Computed values

PBEsol on r2SCAN geometries run on orthorhombic zirconium disilicide [Cmcm, no. 63], W substitutional on Zr, rich limits set by the pure elements or spontaneous vacancies, ignoring other compounds (remark: not checked against measurements) finished: solution energy (Zr-rich, W from bulk W) = 2.74 eV, solution energy (Si-rich, W from bulk W) = 0.46 eV
HSE06//r2SCAN+rVV10 run on initially bare tetragonal SrTiO3(001), SrO-ended, after replacing 5.0 O per nm² by S, reaction O(surface) + H2S(g) → S(surface) + H2O(g), 1.21 nm² cell (remark: not checked against measurements) finished: mean reaction energy (from zero up to this coverage) = -0.82 eV, mean reaction energy (from 2.5 per nm² up to this coverage) = -0.42 eV
HSE06 on r2SCAN geometries run on amorphous ternary oxide containing indium and gallium in a mole ratio of 1 to 1, Ga atom (neighbours O at 1.80, 1.82, 1.85 and 1.93 Å; nearest metal In at 3.00 Å; 3.06 Å from the defect) at interstitial H (charge +1; as a hydroxyl; nearest metals In at 2.5 Å, Ga at 2.5 Å, Ga at 2.7 Å, Ga at 3.1 Å and Ga at 3.1 Å) (remark: such values missed their lab check; a learned potential made the glass; includes a lasting rearrangement of the glass) finished: quadrupole coupling C_Q of ⁷¹Ga = 21.2 MHz, field-gradient asymmetry η = 0.17
PBEsol ΔSCF on r2SCAN+rVV10 geometries run on pristine (-111) facet of m-HfO2, F atom (in F4Ta; bonded to Ta, and to Hf of the surface; F-Ta 2.13 Å, F-surface Hf 2.08 Å) of reacted TaF5 (split into F4Ta (on Hf and O) and F (on Hf)), coverage 0.76 per nm² (remark: not checked against measurements; other products may be lower) finished: core-level F 1s binding-energy shift (relative to F bonded to Ta in gaseous TaF5, a mean over 5 such atoms) = -2.72 eV
DD-PBE0 on HSE06 geometries run on hexagonal germanium dioxide, Al substitutional on Ge neighboring a P substitutional on Ge, charge +1, spin 1/2, about C1 symmetry, nucleus: P with 4 O at 1.52 to 1.55 Å, part of the defect, 4.12 Å from the atom with the most spin (remark: HSE06, which gave the structure, may spread the hole too far) finished: net spin on the atom (in its Voronoi cell) = 0.000 electrons
DFT (r2SCAN) run on V_As–2H complex near the Al2O3/As-terminated GaAs(001) interface, 0.7 Å into the GaAs from interface 1, the upper As-terminated (001) face of GaAs against Al2O3 (remark: one site in one model; the defect moves or rebonds away from this site; includes a wider rearrangement of the stack; not checked against measurements) finished: binding energy (positive if bound) relative to 2 separate atoms of interstitial H 7.3 Å into the GaAs (Fermi level at the VBM of GaAs) = 3.13 eV
DFT (PBEsol) run on Pd diffusion along the coincidence interface of Cu(111) with Si-terminated 3C-SiC(111), matched at 13:9 surface cells, rotated by 13.9°, SiC strained by -1.4% and -1.4% (remark: the same calculation in r2SCAN missed its lab check; an idealized interface) finished: energy of the substitutional Pd above the most stable state of Pd there = 0.00 eV, energy of the pair of substitutional Pd and a vacancy on Cu sites above the most stable state of Pd there = 1.03 eV
DD-r2SCAN run on gallium nitride, Ge substitutional on Ga neighboring a Mn substitutional on Ga, net spin 4 μB at charge +1 and 5 μB at charge 0 finished: mass-weighted displacement ΔQ between the charge states (+1/0) = 1.28 amu^½ Å, largest displacement of an atom between the charge states (+1/0) = 0.16 Å
LAK on r2SCAN geometries run on amorphous ternary oxide containing indium and gallium in a mole ratio of 1 to 2, Ga atom (bonded to 4 O; 3.38 Å from the defect) at an O vacancy holding one H (charge +1; as H on metal; the missing O was bonded to 1 In and 3 Ga; nearest metals Ga at 1.9 Å, Ga at 1.9 Å, Ga at 2.2 Å, In at 2.3 Å and Ga at 3.4 Å) (remark: such values missed their lab check; a learned potential made the glass) finished: quadrupole coupling C_Q of ⁷¹Ga = 16.2 MHz
r2SCAN on HSE06 geometries run on magnesium oxide, Tc substitutional on Mg, charge 0, spin 1/2, about D4h symmetry, nucleus: Mg with 6 O at 2.09 to 2.12 Å, 2.99 Å from the atom with the most spin, mean of 4 alike (remark: the isotropic part lacks core polarization) finished: isotropic ²⁵Mg hyperfine coupling a = -0.38 MHz, axial ²⁵Mg hyperfine coupling b (A∥ = a + 2b) = -0.14 MHz
DFT (r2SCAN) run on amorphous In-Ga oxide (In:Ga = 1:5), Ga atom (bonded to 5 O; 2.72 Å from the defect) at interstitial H (charge -1; as H on metal; nearest metals Ga at 1.5 Å, In at 2.2 Å, Ga at 2.7 Å, Ga at 3.1 Å and Ga at 3.2 Å) (remark: such values missed their lab check; a learned potential made the glass; usually not the lowest form at this charge) finished: quadrupole coupling C_Q of ⁷¹Ga = 28.2 MHz, field-gradient asymmetry η = 0.88
r2SCAN molecular dynamics run on disilicon dinitride oxide, O recoil, sinoite structure, axes c < b < a, bonded to 2 Si, 200-atom cell at 0 K, kicked along [-0.18 0.26 1], 61° from pointing at a bonded neighbour, on a line that passes 1.3 Å from the N atom 2.5 Å ahead (remark: this method missed its lab check in oxides; from the kinematics of one head-on collision with a free atom) finished: minimum H ion energy to give the threshold recoil (for any lasting damage) = 80.7 eV, minimum He ion energy to give the threshold recoil (for any lasting damage) = 28.1 eV, minimum B ion energy to give the threshold recoil (for any lasting damage) = 18.7 eV, minimum F ion energy to give the threshold recoil (for any lasting damage) = 18.1 eV, minimum Ar ion energy to give the threshold recoil (for any lasting damage) = 22.0 eV, minimum As ion energy to give the threshold recoil (for any lasting damage) = 31.0 eV
LAK on r2SCAN geometries run on amorphous ternary oxide containing gallium and zinc in a mole ratio of 2 to 1, O atom (bonded to 3 Ga; 3.47 Å from the defect) at an O vacancy holding two H (charge 0; as two H on metals; the missing O was bonded to 2 Ga and 2 Zn; nearest metals Zn at 1.7 Å, Ga at 2.0 Å, Ga at 2.2 Å, Zn at 2.4 Å and Zn at 3.5 Å) (remark: such values missed their lab check; a learned potential made the glass) finished: quadrupole coupling C_Q of ¹⁷O = 4.15 MHz
DFT (r2SCAN) run on O vacancy close to the o-HfO2(100)/a-SiO2 heterointerface, 5.0 Å into the amorphous SiO2 from interface 1, total charge 0, reaction: Si-Si + H2O → Si-OH + H-Si (remark: one path at one site in one model; may include a change elsewhere in the stack; the products have a lower arrangement; not checked against measurements) finished: reverse barrier = 2.54 eV
HSE06 on r2SCAN geometries run on amorphous 2:1:2 indium-gallium-zinc oxide, O atom (bonded to 2 In and 1 Ga; 3.24 Å from the defect) at interstitial H (charge -1; as H on metal; nearest metals In at 1.8 Å, In at 2.0 Å, Zn at 2.4 Å, Zn at 2.7 Å and In at 3.2 Å) (remark: such values missed their lab check; a learned potential made the glass; usually not the lowest form at this charge) finished: quadrupole coupling C_Q of ¹⁷O = 5.58 MHz
HSE06-D3(BJ)//r2SCAN+rVV10 run on amorphous-state HfOF2, ligand transfer F* + SiCl2(CH3)2 → Cl* + SiFCl(CH3)2, which hands Cl to a top Hf atom (originally bonded to 6 F), 1.39 nm² cell (remark: r2SCAN+rVV10 missed its lab check on barriers; one site of one small amorphous model; the barrier may be largely the molecule's release from another site) finished: activation barrier (from the adsorbed state) = 1.06 eV, transition-state energy (relative to the separated reactants) = 0.15 eV, reverse barrier (from the adsorbed products) = 0.90 eV